PBEsol ΔSCF on r²SCAN+rVV10 geometries run on monoclinic HfO2(-111) hydroxylated to 2.3 bridged and 2.3 terminal OH groups/nm², C atom (in C9H21O3Ti; bonded to 3 H and C; one of 6 alike) of the adsorbed product of the step O-H* + Ti(OiPr)4 → O-Ti(OiPr)3* + iPrOH, coverage 0.76 per nm² (remark: not checked against measurements; the product may have lower forms) finished: core-level C 1s binding-energy shift (relative to C bonded to 3 H and C in gaseous Ti(OiPr)4) = -0.38 eV
PBEsol ΔSCF on r²SCAN+rVV10 geometries run on hydroxylated hexagonal La2O3(0001) surface at a coverage of 10.0 OH nm⁻², C atom (in C4H12HfN2; bonded to 3 H and N; one of 4 alike) of the adsorbed product of the step O-H* + O-Hf(NMe2)3* → (O)2Hf(NMe2)2* + HNMe2 (earlier: Hf(NMe2)4 binds at O-H and loses NMe2 as HNMe2), coverage 0.83 per nm² (remark: not checked against measurements; one of several forms of this termination; the surface is metastable, as it has a lower form; the product may have lower forms; a little less sure, as it converged slowly) finished: core-level C 1s binding-energy shift relative to C bonded to 3 H and N in gaseous Hf(NMe2)4, a mean over 8 such atoms = -1.64 eV
r²SCAN ΔSCF on r²SCAN+rVV10 geometries run on β-Si3N4(0001) with 6.0 NH2 and 6.0 NH per nm², C atom (in a molecule with no bond to the surface; bonded to N and 3 C; one of 2 alike) of intact adsorbed W(NtBu)2(NMe2)2, coverage 0.67 per nm² (remark: not checked against measurements) finished: core-level C 1s binding-energy shift (relative to C bonded to N and 3 C in gaseous W(NtBu)2(NMe2)2) = -0.77 eV, initial-state part of the C 1s shift (relative to C bonded to N and 3 C in gaseous W(NtBu)2(NMe2)2) = -0.08 eV, final-state (screening) part of the C 1s shift (relative to C bonded to N and 3 C in gaseous W(NtBu)2(NMe2)2) = -0.69 eV
HSE06 ΔSCF on r²SCAN+rVV10 geometries run on clean (0001)-oriented α-Al2O3 surface, C atom (bonded to 3 H and N; one of 4 alike) of intact adsorbed Hf(NEtMe)4, coverage 0.73 per nm² (remark: not checked against measurements) finished: core-level C 1s binding-energy shift relative to C bonded to 3 H and N in gaseous Hf(NEtMe)4, a mean over 4 such atoms = -0.43 eV
PBEsol ΔSCF on r²SCAN+rVV10 geometries run on clean C54-TiSi2(001) slab, C atom (bonded to 3 H and N; one of 6 alike) of intact adsorbed ZrCp(NMe2)3, coverage 0.64 per nm² (remark: not checked against measurements; the thin slab distorts; the surface is metastable, as it has a lower form; at best metastable, as a reacted form is lower) finished: C 1s BE shift (adsorbate-free surface WF added, ref. C bonded to 3 H and N in ZrCp(NMe2)3 gas) = -1.15 eV
HSE06 ΔSCF run on SiO2 on polar 4H-SiC surfaces, C atom (bonded to 3 Si at 1.79 Å; 2.2 Å from the defect's centre; 3.9 Å into the 4H-SiC from the interface at the Si face (0001) of 4H-SiC) at a Si vacancy with added 2 H (charge -2; 3.4 Å into the 4H-SiC from the interface at the Si face (0001) of 4H-SiC) in a stack (remark: atoms' shifts narrowly missed their lab check; one small model of the interface) finished: C 1s chemical shift relative to the same atom in the absence of the defect = -2.61 eV
PBEsol ΔSCF on r²SCAN+rVV10 geometries run on hydroxylated β-Ga2O3(010), with 5.8 terminal OH and 5.8 bridging OH per nm², C atom (in C9H21O3Ti; bonded to H, O and 2 C; C-O 1.41 Å, C-C 1.52 Å) of the adsorbed product of the step O-H* + Ti(OiPr)4 → O-Ti(OiPr)3* + iPrOH, coverage 0.73 per nm² (remark: not checked against measurements; the product may have lower forms) finished: core-level C 1s binding-energy shift (relative to C bonded to H, O and 2 C in gaseous Ti(OiPr)4) = 0.18 eV
r²SCAN ΔSCF on r²SCAN+rVV10 geometries run on pristine Ir(111), C atom (bonded to O and 3 C) of intact adsorbed tBuOH, coverage 0.98 per nm² (remark: not checked against measurements) finished: core-level C 1s binding-energy shift (relative to C bonded to O and 3 C in gaseous tBuOH, after adding the adsorbate-free surface's work function) = -0.20 eV, initial-state part of the C 1s shift (relative to C bonded to O and 3 C in gaseous tBuOH, after adding the adsorbate-free surface's work function) = 1.83 eV, final-state (screening) part of the C 1s shift (relative to C bonded to O and 3 C in gaseous tBuOH, after adding the adsorbate-free surface's work function) = -2.03 eV
r²SCAN ΔSCF on r²SCAN+rVV10 geometries run on clean Ge(100)-p(2×2) with buckled dimers, C atom (in C2H5; bonded to 2 H and C, and to Ge of the surface) of reacted AlEt3 (split into C4H10Al (on Ge) and C2H5 (on Ge)), coverage 0.78 per nm² (remark: not checked against measurements; other products may be lower) finished: ΔBE(C 1s) vs. C bonded to 2 H, C and Al in AlEt3(g) = -0.72 eV, initial-state contribution to the C 1s core-level shift relative to C bonded to 2 H, C and Al in gaseous AlEt3 = 1.40 eV, screening part of the C 1s shift with respect to C bonded to 2 H, C and Al in gaseous triethylaluminium = -2.12 eV
PBEsol ΔSCF on r²SCAN+rVV10 geometries run on pristine AlN(10-10), C atom (bonded to H and 2 C; 3.5 Å above the adsorbate-free surface's top heavy atom) of adsorbed Pt(MeCp)Me3 (with a ligand detached from its metal), coverage 1.08 per nm² (remark: not checked against measurements; partly dissociated, with a bond stretched by over 18%) finished: core-level C 1s binding-energy shift (relative to C bonded to H, 2 C and Pt in gaseous Pt(MeCp)Me3, 1.43, 1.43 and 2.33 Å from its heavy neighbours) = -1.00 eV
HSE06 ΔSCF on r²SCAN+rVV10 geometries run on amorphous SiO2 surface with OH at an areal density of 4.1 nm⁻², C atom (in a molecule with no bond to the surface; bonded to H, N and 2 C; one of 2 alike) of intact adsorbed SiH3(NiPr2), coverage 0.69 per nm² (remark: not checked against measurements; one small patch, and a learned potential made the glass; the surface is metastable, as it has a lower form; at best metastable, as a reacted form is lower) finished: core-level C 1s binding-energy shift (relative to C bonded to H, N and 2 C in gaseous SiH3(NiPr2)) = 0.14 eV
RPBE ΔSCF on r²SCAN+rVV10 geometries run on pristine Rh(111), C atom (bonded to 3 H and Al, and to Rh of the surface) of intact adsorbed AlMe2(OiPr), coverage 1.01 per nm² (remark: not checked against measurements; partly dissociated, with a bond stretched by over 18%; at best metastable, as a reacted form is lower) finished: core-level C 1s binding-energy shift (relative to C bonded to 3 H and Al in gaseous AlMe2(OiPr), 1.95 Å from its heavy neighbour, after adding the adsorbate-free surface's work function) = -0.97 eV
r²SCAN ΔSCF on r²SCAN+rVV10 geometries run on Si(100)-(2×1), with one H on each dimer atom, C atom (in C11H21O2; bonded to 4 C; one of 2 alike) of reacted 2,2,6,6-tetramethyl-3,5-heptanedione (enol) (turned into C11H21O2 (with H from the slab, on Si)), coverage 0.42 per nm² (remark: not checked against measurements; other products may be lower) finished: core-level C 1s binding-energy shift (relative to C bonded to 4 C in gaseous Hthd, a mean over 2 such atoms) = -1.33 eV, initial-state part of the C 1s shift (relative to C bonded to 4 C in gaseous Hthd, a mean over 2 such atoms) = -0.11 eV, final-state (screening) part of the C 1s shift (relative to C bonded to 4 C in gaseous Hthd, a mean over 2 such atoms) = -1.22 eV
RPBE ΔSCF on r²SCAN+rVV10 geometries run on bare Mo(110), C atom (bonded to 3 H and C; one of 4 alike) of intact adsorbed SiH2(NEt2)2, coverage 0.65 per nm² (remark: not checked against measurements; at best metastable, as a reacted form is lower) finished: core-level C 1s binding-energy shift (relative to C bonded to 3 H and C in gaseous SiH2(NEt2)2, after adding the adsorbate-free surface's work function) = -0.95 eV
PBEsol ΔSCF on r²SCAN+rVV10 geometries run on bare CoSi2(111) slab whose topmost trilayer is Si–Co–Si, C atom (bonded to H and 2 C; one of 3 alike) of intact adsorbed NiCp2, coverage 0.91 per nm² (remark: not checked against measurements; partly dissociated, with a bond stretched by over 18%) finished: XPS chemical shift of C 1s vs. C bonded to 4 H in CH4(g) (adsorbate-free surface work function added) = -1.81 eV
r²SCAN ΔSCF on r²SCAN+rVV10 geometries run on pristine Cu(111), C atom (bonded to 3 H and Al) of intact adsorbed AlMeCl2, coverage 1.14 per nm² (remark: not checked against measurements) finished: core-level C 1s binding-energy shift (relative to C bonded to 3 H and Al in gaseous AlMeCl2, after adding the adsorbate-free surface's work function) = -2.51 eV, initial-state part of the C 1s shift (relative to C bonded to 3 H and Al in gaseous AlMeCl2, after adding the adsorbate-free surface's work function) = -0.40 eV, final-state (screening) part of the C 1s shift (relative to C bonded to 3 H and Al in gaseous AlMeCl2, after adding the adsorbate-free surface's work function) = -2.11 eV